Simulation summary

1. Zn₂Sn₂P₃As in C2, #5, -1% equibiaxial strain in (010): GGA-PBE calculated minimum vertical band gap 0.426 eV